| Compound | Symmetry | System | Theory | Remark | Smallest-magnitude principal value of the ¹⁷O hyperfine tensor [MHz] | Intermediate-magnitude principal value of the ¹⁷O hyperfine tensor [MHz] | Principal component of A(¹⁷O) with the largest absolute value [MHz] | Core contribution to the ¹⁷O Fermi contact term [MHz] |
|---|---|---|---|---|---|---|---|---|
| alpha-alumina | R-3c | Ge–N complex (Ge_Al–N_O), charge +1, spin 1/2, about C1 symmetry, nucleus: O with 3 Al at 1.89 to 2.01 Å and 1 Ge at 1.96 Å, 2.69 Å from the atom with the most spin | HSE | - | 0.87 | 1.04 | -10.0 | 2.64 |
| HZO (HfZrO4) | Pc | Ga–La complex (Ga_Hf–La_Zr), polar orthorhombic phase, Hf and Zr in alternate (001) planes, charge -1, spin 1/2, about C1 symmetry, nucleus: O with 1 Hf at 2.12 Å, 1 O at 2.13 Å and 2 Zr at 2.15 to 2.19 Å, with the most spin | HSE | this charge is never the stable one | 13.2 | 14.3 | -236 | 71.6 |